| formula | system | method | remark | longitudinal surface stress along the 7.23 Å edge of the surface cell (negative if compressive) [N/m] | surface stress σ$_{s}$ perpendicular to the 7.23 Å cell vector (negative if compressive) [N/m] | absolute value of the shear surface stress τ$_{xy}$ with x parallel to the 7.23 Å lattice vector [N/m] |
|---|---|---|---|---|---|---|
| a free-standing (110) film of 8 cation layers cut from polar orthorhombic (Pmn21) HfO2 | indexed on a 3.4 × 5.1 × 3.8 Å cell, bare | r2SCAN+rVV10 | not checked against measurements | 5.08 | 4.34 | 0.71 |